Calculated properties

We ran DD-RSH-CAM with spin-orbit coupling on CaGa4O7 (space group C2/c) and found that its theoretical band gap is 6.52 eV.